Relaxed structures from a DFT study of Bi at the Σ5 (310)[001] symmetric tilt grain boundary in bcc Mo

They can include metastable forms and reference structures, such as a clean host or a free molecule. Learned potentials proposed many of the starting structures, and made any amorphous part.

A periodic cell (BiMo129), relaxed in r2SCAN with the first 15 atoms held:
130
Lattice="7.8769 4.9818 0 -7.8769 4.9818 0 0 0 26.3914" pbc="T T T"
Mo -4.726 4.444 0
Mo -1.575 4.444 0
Mo 1.575 4.444 0
Mo 4.726 4.444 0
Mo 0 9.426 0
Mo -1.998 1.502 1.194
Mo 1.153 1.502 1.194
Mo -3.573 6.484 1.194
Mo -0.422 6.484 1.194
Mo 2.728 6.484 1.194
Mo -1.153 1.502 25.198
Mo 1.998 1.502 25.198
Mo -2.728 6.484 25.198
Mo 0.422 6.484 25.198
Mo 3.573 6.484 25.198
Mo -3.467 3.497 2.104
Mo -0.317 3.497 2.104
Mo 2.833 3.497 2.105
Mo -1.893 8.479 2.102
Mo 1.259 8.479 2.105
Mo -0.336 0.485 3.1
Mo -5.062 5.468 3.1
Mo -1.912 5.468 3.098
Mo 1.24 5.467 3.098
Mo 4.389 5.468 3.102
Mo -1.903 2.496 4.103
Mo 1.247 2.495 4.103
Mo -3.479 7.478 4.104
Mo -0.327 7.479 4.104
Mo 2.824 7.477 4.101
Mo -6.628 4.483 5.085
Mo -3.477 4.481 5.084
Mo -0.325 4.478 5.081
Mo 2.826 4.483 5.086
Mo 5.975 4.483 5.084
Mo -0.329 1.491 6.076
Mo -5.057 6.477 6.076
Mo -1.905 6.473 6.069
Mo 1.247 6.472 6.07
Mo 4.396 6.472 6.077
Mo -5.054 3.491 7.072
Mo -1.902 3.489 7.083
Mo 1.245 3.492 7.08
Mo 4.398 3.492 7.082
Mo -0.329 8.475 7.08
Mo -0.324 5.475 8.047
Mo -6.629 5.484 8.079
Mo -3.479 5.477 8.055
Mo 2.828 5.479 8.079
Mo 5.978 5.482 8.077
Mo -1.899 7.47 9.032
Mo 1.263 7.47 9.032
Mo -3.478 2.478 9.053
Mo -0.317 2.482 9.052
Mo 2.825 2.482 9.062
Mo -1.933 4.473 10.033
Mo -5.076 4.474 10.055
Mo 1.25 4.484 10.065
Mo 4.4 4.502 10.068
Mo -0.338 9.486 10.066
Mo -0.283 6.479 10.928
Mo -3.497 6.468 10.992
Mo -1.885 1.489 11.075
Mo 1.258 1.482 11.072
Mo 2.85 6.468 11.081
Mo -0.373 3.451 11.948
Mo -3.584 3.46 11.983
Mo 2.758 3.486 12.003
Mo 1.155 8.448 11.978
Mo -1.988 8.505 11.975
Mo 0.019 0.536 13.198
Mo -4.769 5.506 13.166
Mo 1.625 5.505 13.224
Mo 4.715 5.517 13.19
Bi -1.573 5.691 13.195
Mo -2.774 3.452 14.444
Mo 0.435 3.458 14.41
Mo 3.575 3.465 14.416
Mo -1.158 8.504 14.418
Mo 1.973 8.468 14.39
Mo -1.263 1.489 15.315
Mo 1.882 1.488 15.312
Mo 3.474 6.465 15.319
Mo 0.351 6.469 15.398
Mo -2.862 6.48 15.461
Mo -4.399 4.487 16.327
Mo 1.927 4.477 16.336
Mo 5.064 4.506 16.326
Mo 0.327 9.487 16.323
Mo -1.216 4.476 16.359
Mo -2.831 2.484 17.34
Mo 0.331 2.48 17.339
Mo 1.904 7.466 17.329
Mo 3.466 2.489 17.359
Mo -1.249 7.471 17.359
Mo -5.974 5.481 18.314
Mo -2.823 5.477 18.346
Mo 0.332 5.479 18.338
Mo 3.482 5.485 18.315
Mo 6.629 5.484 18.316
Mo -4.395 3.493 19.313
Mo -1.247 3.49 19.308
Mo 1.903 3.494 19.32
Mo 5.057 3.494 19.311
Mo 0.33 8.475 19.309
Mo 0.329 1.491 20.314
Mo -4.397 6.474 20.321
Mo -1.245 6.473 20.322
Mo 1.905 6.478 20.315
Mo 5.055 6.473 20.316
Mo -5.973 4.483 21.306
Mo -2.822 4.477 21.311
Mo 0.33 4.481 21.309
Mo 3.481 4.484 21.307
Mo 6.631 4.483 21.309
Mo -1.246 2.496 22.289
Mo 1.904 2.495 22.291
Mo -2.822 7.478 22.288
Mo 0.329 7.479 22.289
Mo 3.482 7.478 22.289
Mo 0.337 0.487 23.29
Mo -4.39 5.468 23.293
Mo -1.24 5.469 23.294
Mo 1.911 5.468 23.291
Mo 5.063 5.468 23.292
Mo -2.834 3.496 24.289
Mo 0.316 3.496 24.29
Mo 3.468 3.496 24.288
Mo -1.257 8.479 24.291
Mo 1.893 8.479 24.288

A periodic cell (BiMo129), relaxed in r2SCAN with the first 15 atoms held:
130
Lattice="7.8769 4.9818 0 -7.8769 4.9818 0 0 0 26.3914" pbc="T T T"
Mo -4.726 4.444 0
Mo -1.575 4.444 0
Mo 1.575 4.444 0
Mo 4.726 4.444 0
Mo 0 9.426 0
Mo -1.998 1.502 1.194
Mo 1.153 1.502 1.194
Mo -3.573 6.484 1.194
Mo -0.422 6.484 1.194
Mo 2.728 6.484 1.194
Mo -1.153 1.502 25.198
Mo 1.998 1.502 25.198
Mo -2.728 6.484 25.198
Mo 0.422 6.484 25.198
Mo 3.573 6.484 25.198
Mo -3.467 3.492 2.103
Mo -0.317 3.494 2.104
Mo 2.833 3.494 2.104
Mo -1.892 8.475 2.102
Mo 1.258 8.476 2.105
Mo -0.338 0.48 3.099
Mo -5.063 5.462 3.095
Mo -1.913 5.464 3.101
Mo 1.238 5.461 3.095
Mo 4.389 5.461 3.101
Mo -1.903 2.487 4.102
Mo 1.246 2.49 4.103
Mo -3.479 7.468 4.104
Mo -0.329 7.468 4.103
Mo 2.824 7.471 4.103
Mo -6.629 4.473 5.088
Mo -3.478 4.47 5.081
Mo -0.326 4.471 5.085
Mo 2.826 4.472 5.088
Mo 5.975 4.47 5.081
Mo -0.33 1.478 6.077
Mo -5.052 6.459 6.07
Mo -1.904 6.461 6.087
Mo 1.244 6.458 6.066
Mo 4.397 6.46 6.079
Mo -5.053 3.471 7.084
Mo -1.903 3.474 7.081
Mo 1.249 3.472 7.089
Mo 4.398 3.471 7.068
Mo -0.329 8.451 7.067
Mo -6.625 5.461 8.067
Mo -3.48 5.454 8.055
Mo -0.32 5.456 8.064
Mo 2.822 5.463 8.07
Mo 5.975 5.465 8.06
Mo 2.818 2.454 9.05
Mo 1.266 7.431 9.042
Mo -3.467 2.469 9.063
Mo -0.324 2.47 9.061
Mo -1.895 7.444 9.054
Mo 4.349 4.484 10.01
Mo -0.288 9.475 10
Mo -1.905 4.448 10.065
Mo -5.051 4.46 10.056
Mo 1.244 4.464 10.072
Mo -3.504 6.37 11
Mo -0.259 6.396 11.011
Mo -1.874 1.46 11.056
Mo 1.266 1.469 11.066
Mo 2.842 6.448 11.075
Mo -3.559 3.461 11.997
Mo -0.415 3.462 12.007
Mo 2.69 3.459 12.028
Mo 1.213 8.459 11.974
Bi -1.976 8.424 12.064
Mo 0.063 0.59 13.247
Mo -4.688 5.537 13.209
Mo -1.545 5.496 13.211
Mo 1.588 5.535 13.215
Mo 4.71 5.697 13.3
Mo -2.744 3.522 14.405
Mo 0.393 3.503 14.413
Mo 3.513 3.532 14.441
Mo 1.998 8.487 14.399
Mo -1.178 8.484 14.578
Mo -1.267 1.526 15.34
Mo 1.881 1.509 15.312
Mo -2.857 6.482 15.34
Mo 0.314 6.497 15.331
Mo 3.459 6.505 15.353
Mo -4.402 4.524 16.329
Mo -1.244 4.527 16.335
Mo 1.901 4.517 16.328
Mo 5.057 4.521 16.353
Mo 0.339 9.504 16.352
Mo -2.824 2.512 17.34
Mo 0.327 2.508 17.334
Mo 3.476 2.51 17.341
Mo 1.898 7.493 17.346
Mo -1.249 7.485 17.37
Mo -5.973 5.51 18.32
Mo -2.824 5.504 18.319
Mo 0.323 5.503 18.323
Mo 3.474 5.503 18.326
Mo 6.626 5.505 18.325
Mo -4.4 3.511 19.313
Mo -1.25 3.511 19.312
Mo 1.9 3.512 19.311
Mo 5.052 3.508 19.317
Mo 0.328 8.492 19.316
Mo 0.326 1.509 20.319
Mo -4.403 6.489 20.314
Mo -1.25 6.487 20.323
Mo 1.903 6.489 20.319
Mo 5.052 6.49 20.32
Mo -5.973 4.495 21.308
Mo -2.823 4.495 21.307
Mo 0.327 4.495 21.307
Mo 3.477 4.494 21.31
Mo 6.629 4.495 21.309
Mo -1.248 2.508 22.289
Mo 1.902 2.508 22.288
Mo -2.824 7.489 22.29
Mo 0.327 7.49 22.291
Mo 3.478 7.489 22.289
Mo 0.335 0.495 23.291
Mo -4.391 5.477 23.29
Mo -1.241 5.476 23.291
Mo 1.911 5.476 23.29
Mo 5.061 5.477 23.292
Mo -2.836 3.502 24.289
Mo 0.315 3.502 24.289
Mo 3.466 3.501 24.29
Mo -1.26 8.484 24.29
Mo 1.89 8.483 24.29

A periodic cell (BiMo129), relaxed in r2SCAN with the first 15 atoms held:
130
Lattice="7.8769 4.9818 0 -7.8769 4.9818 0 0 0 26.3914" pbc="T T T"
Mo -4.726 4.444 0
Mo -1.575 4.444 0
Mo 1.575 4.444 0
Mo 4.726 4.444 0
Mo 0 9.426 0
Mo -1.998 1.502 1.194
Mo 1.153 1.502 1.194
Mo -3.573 6.484 1.194
Mo -0.422 6.484 1.194
Mo 2.728 6.484 1.194
Mo -1.153 1.502 25.198
Mo 1.998 1.502 25.198
Mo -2.728 6.484 25.198
Mo 0.422 6.484 25.198
Mo 3.573 6.484 25.198
Mo -3.466 3.498 2.107
Mo -0.316 3.497 2.1
Mo 2.836 3.497 2.106
Mo -1.891 8.479 2.106
Mo 1.26 8.479 2.098
Mo -0.334 0.488 3.102
Mo -5.061 5.468 3.103
Mo -1.909 5.468 3.104
Mo 1.243 5.47 3.101
Mo 4.392 5.468 3.101
Mo -1.897 2.498 4.104
Mo 1.256 2.499 4.109
Mo -3.475 7.479 4.104
Mo -0.326 7.481 4.109
Mo 2.828 7.48 4.105
Mo -6.619 4.482 5.079
Mo -3.471 4.487 5.096
Mo -0.325 4.483 5.08
Mo 2.829 4.483 5.089
Mo 5.98 4.482 5.088
Mo -0.32 1.49 6.085
Mo -5.047 6.474 6.069
Mo -1.896 6.474 6.072
Mo 1.252 6.472 6.084
Mo 4.404 6.473 6.076
Mo -5.05 3.489 7.076
Mo -1.891 3.488 7.069
Mo 1.257 3.49 7.085
Mo 4.405 3.496 7.077
Mo -0.317 8.472 7.082
Mo -6.622 5.471 8.067
Mo -3.466 5.479 8.077
Mo -0.304 5.471 8.068
Mo 2.837 5.489 8.08
Mo 5.985 5.49 8.076
Mo 2.798 2.511 9.021
Mo -1.842 7.493 9.016
Mo -3.464 2.457 9.056
Mo -0.317 2.478 9.06
Mo 1.263 7.46 9.063
Mo -5.082 4.434 10.029
Mo -1.855 4.417 10.012
Mo 1.255 4.505 10.081
Mo 4.398 4.499 10.075
Mo -0.311 9.493 10.074
Mo -1.858 1.486 11.065
Mo 1.281 1.487 11.078
Mo -0.302 6.473 11.082
Mo 2.842 6.472 11.079
Bi -3.421 6.454 11.186
Mo -3.523 3.433 11.984
Mo -0.393 3.478 12.006
Mo 2.682 3.562 12.042
Mo 1.184 8.46 12.004
Mo -1.91 8.592 12.033
Mo -0.004 0.561 13.199
Mo 1.596 5.557 13.227
Mo 4.74 5.592 13.215
Mo -1.486 5.468 13.287
Mo -4.755 5.449 13.37
Mo -2.752 3.459 14.416
Mo 0.415 3.478 14.408
Mo 3.548 3.502 14.424
Mo 1.956 8.446 14.424
Mo -1.16 8.45 14.404
Mo -1.265 1.481 15.337
Mo 1.878 1.476 15.338
Mo -2.85 6.464 15.326
Mo 0.299 6.457 15.347
Mo 3.457 6.466 15.344
Mo -4.401 4.49 16.346
Mo -1.253 4.488 16.333
Mo 1.899 4.488 16.327
Mo 5.054 4.492 16.327
Mo 0.32 9.476 16.34
Mo -2.833 2.482 17.337
Mo 0.313 2.488 17.34
Mo 3.467 2.483 17.334
Mo -1.264 7.462 17.331
Mo 1.891 7.462 17.342
Mo -5.985 5.479 18.315
Mo -2.832 5.479 18.313
Mo 0.318 5.48 18.323
Mo 3.47 5.479 18.319
Mo 6.617 5.478 18.319
Mo -4.407 3.488 19.312
Mo -1.255 3.488 19.307
Mo 1.896 3.489 19.308
Mo 5.046 3.489 19.307
Mo 0.318 8.47 19.309
Mo 0.32 1.488 20.315
Mo -4.405 6.47 20.314
Mo -1.254 6.47 20.313
Mo 1.896 6.47 20.317
Mo 5.047 6.471 20.315
Mo -5.979 4.479 21.306
Mo -2.828 4.481 21.306
Mo 0.324 4.478 21.306
Mo 3.475 4.48 21.306
Mo 6.625 4.479 21.305
Mo -1.251 2.495 22.286
Mo 1.899 2.494 22.286
Mo -2.828 7.478 22.287
Mo 0.323 7.476 22.285
Mo 3.475 7.478 22.287
Mo 0.333 0.485 23.29
Mo -4.393 5.467 23.29
Mo -1.243 5.467 23.29
Mo 1.907 5.467 23.291
Mo 5.058 5.467 23.291
Mo -2.836 3.496 24.289
Mo 0.314 3.495 24.288
Mo 3.465 3.496 24.287
Mo -1.262 8.478 24.288
Mo 1.89 8.478 24.289

A periodic cell (BiMo129), relaxed in r2SCAN with the first 15 atoms held:
130
Lattice="7.8769 4.9818 0 -7.8769 4.9818 0 0 0 26.3914" pbc="T T T"
Mo -4.726 4.444 0
Mo -1.575 4.444 0
Mo 1.575 4.444 0
Mo 4.726 4.444 0
Mo 0 9.426 0
Mo -1.998 1.502 1.194
Mo 1.153 1.502 1.194
Mo -3.573 6.484 1.194
Mo -0.422 6.484 1.194
Mo 2.728 6.484 1.194
Mo -1.153 1.502 25.198
Mo 1.998 1.502 25.198
Mo -2.728 6.484 25.198
Mo 0.422 6.484 25.198
Mo 3.573 6.484 25.198
Mo -3.471 3.499 2.107
Mo -0.322 3.495 2.105
Mo 2.829 3.498 2.106
Mo -1.896 8.478 2.111
Mo 1.256 8.477 2.11
Mo -0.341 0.486 3.104
Mo -5.069 5.471 3.109
Mo -1.918 5.468 3.104
Mo 1.233 5.466 3.105
Mo 4.387 5.47 3.106
Mo -1.912 2.494 4.111
Mo 1.239 2.494 4.111
Mo -3.483 7.477 4.102
Mo -0.337 7.48 4.114
Mo 2.809 7.478 4.102
Mo -6.64 4.478 5.084
Mo -3.488 4.476 5.098
Mo -0.335 4.479 5.09
Mo 2.815 4.479 5.097
Mo 5.967 4.477 5.085
Mo -0.34 1.49 6.074
Mo -5.064 6.469 6.087
Mo -1.917 6.465 6.075
Mo 1.239 6.468 6.08
Mo 4.381 6.469 6.084
Mo -5.059 3.474 7.084
Mo -1.915 3.497 7.093
Mo 1.233 3.498 7.091
Mo 4.372 3.476 7.081
Mo -0.343 8.456 7.081
Mo -6.597 5.505 8.04
Mo 5.904 5.51 8.023
Mo -0.337 5.446 8.083
Mo -3.486 5.469 8.084
Mo 2.803 5.467 8.087
Mo -1.973 7.386 9.031
Mo 1.283 7.406 9.049
Mo -3.485 2.49 9.078
Mo -0.336 2.48 9.087
Mo 2.803 2.486 9.082
Mo -5.072 4.477 10.091
Mo -1.93 4.484 10.088
Mo 1.24 4.483 10.088
Mo 4.375 4.484 10.085
Bi -0.374 9.458 10.111
Mo -1.95 1.551 11.144
Mo -3.477 6.44 11.081
Mo -0.331 6.441 11.068
Mo 2.825 6.446 11.082
Mo 1.306 1.529 11.15
Mo -3.581 3.484 12.02
Mo -0.412 3.511 12.018
Mo 2.732 3.491 12.02
Mo -2.089 8.401 12.093
Mo 1.217 8.358 12.098
Mo -4.706 5.549 13.225
Mo -1.556 5.531 13.203
Mo 1.605 5.537 13.23
Mo 4.727 5.526 13.232
Mo 0.026 0.547 13.266
Mo -2.712 3.487 14.401
Mo 0.443 3.486 14.402
Mo 3.575 3.482 14.421
Mo -1.159 8.469 14.425
Mo 2.019 8.475 14.422
Mo -1.244 1.487 15.323
Mo 1.904 1.483 15.331
Mo -2.822 6.473 15.327
Mo 0.333 6.472 15.328
Mo 3.487 6.468 15.338
Mo -4.368 4.502 16.334
Mo -1.227 4.499 16.316
Mo 1.919 4.5 16.328
Mo 5.072 4.501 16.336
Mo 0.35 9.483 16.335
Mo -2.809 2.492 17.333
Mo 0.341 2.492 17.329
Mo 3.492 2.491 17.334
Mo -1.233 7.47 17.329
Mo 1.917 7.472 17.334
Mo -5.96 5.488 18.316
Mo -2.81 5.487 18.313
Mo 0.339 5.485 18.313
Mo 3.49 5.486 18.317
Mo 6.642 5.486 18.314
Mo -4.386 3.494 19.306
Mo -1.235 3.496 19.302
Mo 1.915 3.496 19.306
Mo 5.065 3.494 19.306
Mo 0.34 8.476 19.305
Mo 0.338 1.494 20.311
Mo -4.388 6.475 20.312
Mo -1.238 6.477 20.311
Mo 1.912 6.476 20.312
Mo 5.063 6.477 20.312
Mo -5.964 4.484 21.303
Mo -2.813 4.485 21.302
Mo 0.337 4.485 21.301
Mo 3.488 4.484 21.303
Mo 6.639 4.485 21.303
Mo -1.241 2.5 22.284
Mo 1.909 2.499 22.285
Mo -2.816 7.481 22.284
Mo 0.335 7.481 22.284
Mo 3.486 7.481 22.284
Mo 0.34 0.489 23.288
Mo -4.386 5.471 23.288
Mo -1.236 5.472 23.287
Mo 1.915 5.471 23.289
Mo 5.067 5.472 23.288
Mo -2.832 3.498 24.285
Mo 0.319 3.498 24.285
Mo 3.47 3.499 24.287
Mo -1.257 8.481 24.288
Mo 1.893 8.48 24.287

A slab (BiMo129), relaxed in r2SCAN with the first 15 atoms held:
130
Lattice="7.8769 4.9818 0 -7.8769 4.9818 0 0 0 37.72" pbc="T T F"
Mo -1.161 1.522 17.173
Mo 1.989 1.522 17.173
Mo -2.737 6.504 17.173
Mo 0.414 6.504 17.173
Mo 3.565 6.504 17.173
Mo -4.721 4.457 18.357
Mo -1.57 4.457 18.357
Mo 1.581 4.457 18.357
Mo 4.732 4.457 18.357
Mo 0.005 9.439 18.357
Mo -1.973 1.498 19.564
Mo 1.178 1.498 19.564
Mo -3.548 6.48 19.564
Mo -0.397 6.48 19.564
Mo 2.754 6.48 19.564
Mo -2.822 3.407 6.493
Mo 0.329 3.407 6.493
Mo 3.479 3.408 6.493
Mo -1.247 8.389 6.493
Mo 1.904 8.389 6.493
Mo -1.25 1.571 7.282
Mo 1.901 1.571 7.282
Mo -2.825 6.553 7.282
Mo 0.325 6.553 7.282
Mo 3.476 6.553 7.282
Mo -4.402 4.505 8.246
Mo -1.251 4.505 8.246
Mo 1.9 4.505 8.246
Mo 5.05 4.505 8.246
Mo 0.324 9.487 8.246
Mo -2.824 2.498 9.29
Mo 0.327 2.498 9.29
Mo 3.478 2.498 9.289
Mo -1.249 7.48 9.289
Mo 1.902 7.48 9.29
Mo -5.976 5.487 10.256
Mo -2.825 5.487 10.256
Mo 0.326 5.487 10.256
Mo 3.476 5.487 10.256
Mo 6.627 5.487 10.257
Mo -4.398 3.505 11.27
Mo -1.247 3.505 11.27
Mo 1.903 3.505 11.27
Mo 5.054 3.505 11.27
Mo 0.328 8.487 11.27
Mo 0.321 1.515 12.265
Mo -4.405 6.497 12.264
Mo -1.254 6.497 12.264
Mo 1.897 6.497 12.265
Mo 5.048 6.497 12.265
Mo -5.981 4.506 13.257
Mo -2.83 4.506 13.257
Mo 0.321 4.506 13.257
Mo 3.472 4.506 13.257
Mo 6.622 4.506 13.257
Mo -1.252 2.52 14.249
Mo 1.899 2.52 14.249
Mo -2.827 7.502 14.249
Mo 0.324 7.502 14.248
Mo 3.474 7.502 14.248
Mo 0.329 0.511 15.247
Mo -4.397 5.493 15.246
Mo -1.247 5.493 15.247
Mo 1.904 5.493 15.247
Mo 5.055 5.493 15.246
Mo -2.84 3.52 16.25
Mo 0.31 3.52 16.249
Mo 3.461 3.52 16.248
Mo -1.265 8.502 16.25
Mo 1.886 8.502 16.25
Mo -3.456 3.493 20.47
Mo -0.306 3.493 20.471
Mo 2.846 3.494 20.469
Mo -1.882 8.475 20.466
Mo 1.268 8.476 20.471
Mo -0.32 0.479 21.474
Mo -5.045 5.463 21.474
Mo -1.896 5.462 21.474
Mo 1.254 5.461 21.475
Mo 4.405 5.461 21.474
Mo -1.89 2.493 22.488
Mo 1.259 2.491 22.48
Mo -3.465 7.473 22.486
Mo -0.315 7.472 22.486
Mo 2.837 7.473 22.479
Mo -6.613 4.478 23.464
Mo -3.463 4.474 23.464
Mo -0.312 4.474 23.464
Mo 2.841 4.478 23.463
Mo 5.991 4.473 23.461
Mo -0.311 1.481 24.454
Mo -5.036 6.468 24.461
Mo -1.887 6.466 24.459
Mo 1.262 6.468 24.461
Mo 4.415 6.463 24.454
Mo -5.041 3.482 25.454
Mo -1.894 3.486 25.49
Mo 1.251 3.482 25.455
Mo 4.408 3.485 25.466
Mo -0.321 8.465 25.465
Mo -6.621 5.472 26.46
Mo -3.469 5.47 26.451
Mo -0.321 5.47 26.451
Mo 2.832 5.471 26.46
Mo 5.982 5.468 26.46
Mo -3.471 2.471 27.441
Mo -0.309 2.471 27.441
Mo 2.833 2.466 27.45
Mo 1.264 7.448 27.449
Mo -1.891 7.452 27.463
Mo -5.034 4.442 28.427
Mo 1.254 4.443 28.427
Mo 4.413 4.464 28.439
Mo -0.316 9.445 28.438
Mo -1.89 4.474 28.491
Mo -3.488 6.477 29.437
Mo -0.295 6.477 29.437
Mo -1.892 1.473 29.495
Mo 1.263 1.482 29.486
Mo 2.829 6.465 29.484
Mo -3.49 3.509 30.364
Mo -0.302 3.509 30.365
Mo 2.822 3.559 30.42
Mo 1.265 8.54 30.421
Mo -1.894 8.495 30.477
Mo -0.309 0.39 31.237
Mo -5.031 5.415 31.232
Mo 1.243 5.413 31.232
Mo 4.402 5.377 31.237
Bi -1.893 5.642 31.873

A slab (BiMo130), relaxed in r2SCAN with the first 15 atoms held:
131
Lattice="7.8769 4.9818 0 -7.8769 4.9818 0 0 0 37.72" pbc="T T F"
Mo -1.161 1.522 17.173
Mo 1.989 1.522 17.173
Mo -2.737 6.504 17.173
Mo 0.414 6.504 17.173
Mo 3.565 6.504 17.173
Mo -4.721 4.457 18.357
Mo -1.57 4.457 18.357
Mo 1.581 4.457 18.357
Mo 4.732 4.457 18.357
Mo 0.005 9.439 18.357
Mo -1.973 1.498 19.564
Mo 1.178 1.498 19.564
Mo -3.548 6.48 19.564
Mo -0.397 6.48 19.564
Mo 2.754 6.48 19.564
Mo -2.827 3.412 6.493
Mo 0.324 3.411 6.493
Mo 3.475 3.411 6.493
Mo -1.251 8.393 6.493
Mo 1.899 8.393 6.493
Mo -1.255 1.575 7.282
Mo 1.896 1.575 7.282
Mo -2.83 6.557 7.282
Mo 0.321 6.557 7.282
Mo 3.472 6.557 7.282
Mo -4.406 4.509 8.246
Mo -1.256 4.509 8.246
Mo 1.895 4.509 8.246
Mo 5.046 4.509 8.246
Mo 0.32 9.491 8.246
Mo -2.828 2.502 9.289
Mo 0.323 2.502 9.289
Mo 3.474 2.502 9.289
Mo -1.252 7.484 9.289
Mo 1.898 7.484 9.289
Mo -5.98 5.49 10.256
Mo -2.829 5.49 10.256
Mo 0.322 5.49 10.256
Mo 3.473 5.49 10.256
Mo 6.623 5.49 10.256
Mo -4.402 3.508 11.27
Mo -1.251 3.508 11.27
Mo 1.9 3.508 11.27
Mo 5.051 3.508 11.27
Mo 0.324 8.49 11.27
Mo 0.318 1.518 12.264
Mo -4.408 6.5 12.265
Mo -1.257 6.5 12.265
Mo 1.894 6.5 12.265
Mo 5.045 6.5 12.265
Mo -5.983 4.508 13.257
Mo -2.832 4.508 13.257
Mo 0.318 4.508 13.257
Mo 3.469 4.508 13.257
Mo 6.62 4.508 13.257
Mo -1.254 2.521 14.249
Mo 1.897 2.521 14.249
Mo -2.829 7.503 14.249
Mo 0.321 7.503 14.249
Mo 3.472 7.503 14.249
Mo 0.327 0.512 15.246
Mo -4.4 5.494 15.247
Mo -1.249 5.494 15.247
Mo 1.902 5.494 15.247
Mo 5.053 5.494 15.247
Mo -2.842 3.521 16.249
Mo 0.309 3.521 16.249
Mo 3.46 3.521 16.249
Mo -1.266 8.502 16.249
Mo 1.885 8.502 16.249
Mo -3.455 3.494 20.468
Mo -0.304 3.494 20.468
Mo 2.846 3.494 20.467
Mo -1.88 8.476 20.469
Mo 1.271 8.475 20.468
Mo -0.317 0.481 21.474
Mo -5.044 5.463 21.474
Mo -1.892 5.462 21.474
Mo 1.258 5.463 21.475
Mo 4.408 5.462 21.474
Mo -1.886 2.493 22.483
Mo 1.265 2.494 22.486
Mo -3.461 7.475 22.483
Mo -0.31 7.475 22.484
Mo 2.84 7.475 22.485
Mo -6.607 4.479 23.463
Mo -3.457 4.479 23.462
Mo -0.305 4.478 23.462
Mo 2.844 4.478 23.461
Mo 5.997 4.479 23.462
Mo -0.303 1.487 24.46
Mo -5.035 6.469 24.46
Mo -1.882 6.469 24.457
Mo 1.27 6.471 24.463
Mo 4.422 6.469 24.457
Mo -5.039 3.487 25.463
Mo -1.886 3.485 25.456
Mo 1.263 3.487 25.467
Mo 4.412 3.485 25.456
Mo -0.312 8.469 25.463
Mo -6.613 5.476 26.465
Mo -3.465 5.477 26.453
Mo -0.312 5.475 26.455
Mo 2.839 5.475 26.455
Mo 5.993 5.477 26.453
Mo -3.464 2.475 27.449
Mo -1.875 7.457 27.449
Mo -0.307 2.485 27.466
Mo 2.845 2.485 27.466
Mo 1.269 7.455 27.47
Mo -5.033 4.461 28.439
Mo -1.895 4.469 28.406
Mo 1.269 4.473 28.441
Mo 4.434 4.468 28.405
Mo -0.303 9.441 28.438
Mo -1.89 1.487 29.459
Mo 1.269 1.481 29.485
Mo -3.45 6.469 29.46
Mo -0.303 6.467 29.489
Mo 2.84 6.467 29.489
Mo -3.457 3.514 30.415
Mo -1.889 8.493 30.415
Mo 1.265 8.491 30.446
Mo -0.358 3.543 30.453
Mo 2.887 3.544 30.452
Mo -0.301 0.44 31.234
Mo -5.039 5.423 31.235
Mo -1.928 5.369 31.225
Mo 4.467 5.365 31.224
Mo 1.269 5.418 31.26
Bi 1.266 2.543 32.665
